First-principles data

| Crystal | Symmetry | Case | Theory | Remark | Result |
|---|---|---|---|---|---|
| WZ InP | - | neutral P self-interstitial (P(i)), 36-atom host supercell | HSE06 | - | net spin magnetic moment per cell 1 μB; maximum atom-resolved spin moment 0.174 μB |
| Cs4PBr | R-3m | neutral P vacancy, 24-atom cell | LDA | - | N(E) within ~0.4 eV of EF 0.361 states/eV per atom |
| CoTi(110) surface | Pm-3m | 8.3 Å slab | PBEsol | doubtful | N(E) within ~0.2 eV of EF 0.847 states/eV per atom |
| ordered W0.5Mo0.5Te2 | P21/m | neutral W-site vacancy (V(W)), relative to the pure elements, supercell of 24 atoms | PBE+D3(BJ) | - | E_form 1.77 eV |
| Rb2PdAgF6 | I4/mmm | neutral Rb-site vacancy (V(Rb)), relative to the pure elements, supercell of 30 atoms | PBEsol | - | E_form 3.75 eV |
| AgTlSe | Pnma | (010) surface, 7.0 Å film | PBE | - | surface energy γ 0.16 J/m² |
| W2Mo2S7Te | P3m1 | P substituting for S (site 1 of 7), 1 in 21 | LDA | doubtful: it includes the strain energy of another functional's geometry | substitution energy 1.70 eV |
| C15 NbCr2 | Fd-3m | W substituting for Nb, 1 in 8 | PBEsol | - | unit cell dimension a 6.852 Å; average bond length at the dopant site (16 nearest neighbors) 2.861 Å; ΔV/V (per-atom volumes) -0.737 % |